Simulation summary

MACE-MPA-0 (machine-learned potential) predicts that the (010) surface of Sc3Mn2PdGe3 (Amm2) (16.9 Å film) (remark: not the ground state) has a γ_surf of 1.57 J/m^2. SevenNet-0 (machine-learned potential) predicts that an AlAg2Co3(100) slab (C2/m, no. 12) (12.2-Å-thick slab) has a γ_surf of 1.59 J/m^2. HISS predicts that the (001) surface of Sc2ZnN (Cmcm) (4.4 Å film) (remark: doubtful: it includes the strain energy of another functional's geometry) has a γ_surf of 1.39 J/m^2. DFT (r2SCAN) predicts that the (010) surface of CrIr2Rh (Ama2) (9.3 Å film) has a γ_surf of 2.60 J/m^2. hybrid DFT (HSE06) gives an AuCa6Sb2(10-10) slab (P-62m, no. 189) (21.3-Å-thick slab) (remark: doubtful: it includes the strain energy of another functional's geometry) a γ_surf of 0.54 J/m^2. DFT (PBEsol) gives the (110) surface of TiB (Pnma) (8.1 Å film) a γ_surf of 3.45 J/m^2. SevenNet-l3i5 (machine-learned potential) gives an AlCu6Co(11-20) slab (R-3m, no. 166) (4.0-Å-thick slab) a γ_surf of 1.46 J/m^2. vdW-DF3-opt2 gives a Ge2SeTe(11-20) slab (R3m, no. 160) (8.2-Å-thick slab) (remark: doubtful: it includes the strain energy of another functional's geometry) a γ_surf of 0.44 J/m^2. mBEEF predicts that the (001) surface of YFeAl4 (Pmma) (13.3 Å film) (remark: doubtful: it includes the strain energy of another functional's geometry) has a γ_surf of 1.44 J/m^2. PET-OMat-S (machine-learned potential) predicts that a ZnCdO2(010) slab (Cmc2_1, no. 36) (6.3-Å-thick slab) has a γ_surf of 0.90 J/m^2. hybrid DFT (HSE06) predicts that a beta-Nb2C(10-10) slab (P-31m, no. 162) (15.6-Å-thick slab) (remark: doubtful: it includes the strain energy of another functional's geometry) has a γ_surf of 3.19 J/m^2. r2SCAN+SOC gives the (110) surface of MoP (I41md) (4.5 Å film) a γ_surf of 2.05 J/m^2. DFT-LDA predicts that the (11-20) surface of CoCuIn3 (P3m1) (6.6 Å film) (remark: doubtful: it includes the strain energy of another functional's geometry) has a γ_surf of 1.28 J/m^2. DFT (r2SCAN) gives a GaPtNb6(100) slab (I4/mmm, no. 139) (7.1-Å-thick slab) a γ_surf of 2.12 J/m^2. MACE-MPA-0 (machine-learned potential) gives a GaCoFeCr(110) slab (F-43m, no. 216) (6.0-Å-thick slab) a γ_surf of 1.90 J/m^2. optB86b-vdW predicts that a Cu2Pd6Ge(100) slab (C2/m, no. 12) (8.0-Å-thick slab) (remark: doubtful: it includes the strain energy of another functional's geometry) has a γ_surf of 1.85 J/m^2.